c-boron nitride, zinc substituting for boron, charge +1, spin 1, about C3v symmetry, nucleus: B with 4 N at 1.56 to 1.57 Å, 2.8 Å from the atom with the most spin, mean of 3 alike by HSE06 → ¹¹B quadrupolar coupling constant CQ -0.11 MHz, spin density integrated over the atom's Voronoi cell -0.003 electrons, site-projected net spin of s character (PAW sphere) -0.001 electrons, spin-up minus spin-down p occupation in the atom's PAW sphere -0.002 electrons